Calculated properties

Formula & Space group & Case & Functional & Median phonon MFP for thermal transport [nm] & Median velocity of the phonons responsible for heat conduction [km/s] & Median τ of heat-carrying phonons [ps] \\
\hline
BiFe$_2$InO$_6$ & #146 & 300 K & r2SCAN+U & 67 & 2.8 & 21 \\
Tl$_2$Nb$_3$Br$_9$ & #12 & 600 K & r2SCAN+rVV10 & 7.3 & 1.2 & 5.5 \\
BaSr$_2$O$_3$ & #71 & 300 K & r2SCAN meta-GGA & 26 & 2.8 & 8.5 \\
CaBe$_2$As$_2$ & #164 & 300 K & r2SCAN meta-GGA & 52 & 3.0 & 18 \\
Al$_4$As$_2$O$_9$ & #55 & 300 K & r2SCAN meta-GGA & 110 & 4.0 & 24 \\
SrTiGeO$_5$ & #14 & 300 K & r2SCAN meta-GGA & 16 & 2.9 & 4.6 \\
monoclinic Cu$_2$O(SeO$_3$) & - & 300 K & r2SCAN meta-GGA & 41 & 2.2 & 16 \\
Li$_2$Si$_3$O$_7$ & #57 & 300 K & r2SCAN meta-GGA & 7.6 & 2.8 & 2.6 \\
CsI$_2$Br & #62 & 300 K & r2SCAN+rVV10 & 6.8 & 1.1 & 5.7 \\
Nd$_2$Te$_3$ & #62 & 300 K & r2SCAN+rVV10 & 16 & 1.6 & 9.8 \\
HgCdTeSe & #160 & 300 K & r2SCAN+rVV10 & 7.9 & 1.3 & 4.8 \\
LaCoB$_3$O$_7$ & #67 & 300 K & r2SCAN+U & 34 & 3.8 & 9.6 \\
Bi2OS2 & P4/nmm & at 300 K & r2SCAN+rVV10 & 9.2 & 2.0 & 4.4 \\
BaGeTeO$_6$ & #163 & 300 K & r2SCAN meta-GGA & 25 & 2.7 & 11 \\
GeO & Pca21 & at 600 K & r2SCAN+rVV10 & 39 & 2.3 & 15 \\
MnCrVS$_4$ & #8 & 600 K & r2SCAN meta-GGA & 9.4 & 3.2 & 2.7 \\